Computed values

ωB97M-V/C-PCM//B3LYP-D4 run on Ti–O bond cleavage in Ti(OH)₂F-OTi(OH)₃ (a cluster model of TiO₂) by HF in aqueous solution, 3 added explicit waters, c(etchant) = 1 mol/L, via initial addition of the new group to the metal (remark: this method missed its lab check; the change with temperature is unreliable; the metal has fewer neighbors than in many solids, so may react far more easily than its film; the metal may hold too few waters; ωB97M-V's barriers on metals are below measured ones; forms with a further bridge, which can be much lower, were left out) finished: lg(k/s⁻¹) per bond from Eyring theory at 80 °C and c(etchant) = 1 mol/L = 3.4
ωB97M-V/SMD//B3LYP-D4 run on In–O bond cleavage in InCl₂(H₂O)-OIn(OH)₂(H₂O) (a cluster model of In₂O₃) by HCl in aqueous solution, explicit solvation by 3 extra waters, 1 molar etchant in preassociated form, bond from metal to entering group formed first (remark: this method missed its lab check; the metal has fewer neighbors than in many solids, so may react far more easily than its film; the metal may hold too few waters; ωB97M-V's barriers on metals are below measured ones; forms with a further bridge, which can be much lower, were left out) finished: overall free-energy barrier ΔG‡ (25 °C, largest climb from the reactants or any earlier minimum) = 42.3 kJ/mol, log10 of the Eyring rate constant per bond (s⁻¹) at 25 °C and 1 M preassociated etchant = 5.4
r2SCAN ΔSCF on HSE06 geometries run on a-HfO₂-coated a-In₃GaZn₂O₈, In atom (bonded to 5 O at 2.09 to 2.17 Å; 2.3 Å from the defect's centre; 1.8 Å into the amorphous In3GaZn2O8 from the interface) at an O vacancy (charge +2; 0.4 Å into the amorphous HfO2 from the interface) in a stack (remark: atoms' shifts narrowly missed their lab check; one small model of the interface; includes a wider rearrangement of the stack; atoms move off their sites) finished: In 3d CLS vs. mean BE inside defect-free a-In₃GaZn₂O₈ = 0.46 eV
harmonic transition-state theory on optB88-vdW//rev-vdW-DF2 run on the reaction Ir(MeCp)(cod)* + O* → Ir(cyclo[CCH2CH2CHCHCH2CH2CH])(MeCp)* + OH* on Ir(100), cod: 1,5-cyclooctadiene (remark: the same calculation in rev-vdW-DF2 missed its lab check on barriers; a lower path, on which other bonds change too, may exist) finished: log10 of the forward rate constant in s⁻¹ at 200 °C, per site at unit coverages = 7.6, log10 of the forward rate constant in s⁻¹ at 300 °C, per site at unit coverages = 8.5, log10 of the forward rate constant in s⁻¹ at 400 °C, per site at unit coverages = 9.2